First-principles data

With r2SCAN+rVV10, we obtain for SiMe3(NH2) adsorbed on α-cristobalite SiO2(101) with 4.9 single silanols per nm² (coverage 0.61 per nm², intact) a net charge of the adsorbed species by Bader partitioning of 0.10 e and a change in vacuum level on adsorption of -0.38 eV.
With rev-vdW-DF2, we obtain for adsorbed (CH<sub>3</sub>)<sub>3</sub>CNH on N/Ti-terminated TiN(100) a net charge of the adsorbed species by Bader analysis of -0.53 e, an adsorption-induced work function shift Δφ for a surface area of 1.07 nm² per adsorbate of -0.06 eV and a highest-frequency harmonic mode of the adsorbate of 3374 cm⁻¹.
With DFT (r2SCAN), we obtain for an O atom (of a hydroxyl; neighbours Ga at 2.09 Å (which has 5 O), Ga at 2.10 Å (5 O), Zn at 2.15 Å (4 O); H at 0.968 Å; 0.97 Å from the defect) at interstitial H (charge +1; as a hydroxyl; nearest metals Ga at 2.4 Å, Ga at 2.5 Å, Ga at 2.5 Å, Ga at 2.6 Å and Zn at 2.8 Å) in reduced-density amorphous InGaZnO<sub>4</sub> (ρ = 5.24 g cm⁻³) (remark: not checked against measurements; a learned potential made the glass; without the cell's charged background, about 0.2 eV higher per unit of positive charge; with the core hole its sign may differ) an O 1s BE shift (initial state only) vs. mean O BE of the defect-free film of 1.03 eV and an O 1s binding energy shift in the initial-state approximation, relative to the same atom without the defect of 1.65 eV.
Calculations on polar orthorhombic (Pca21) HfO2 with Co on 3.12% of the cation sites and compensating vacancies on 1.56% of the O sites (stress-free, one quasi-random Hf31CoO63 cell, lowest unconstrained path found for polarization reversal in 32 formula units) with DFT (LDA) (remark: not checked against measurements) yield an energy barrier to polarisation reversal, ΔE<sub>b</sub> of 55.7 meV per formula unit.